* Al4AsSb3 (P3m1, trigonal): LDA frequency of the lowest Γ-point optical mode (negative values denote imaginary frequencies) 40.57 cm-1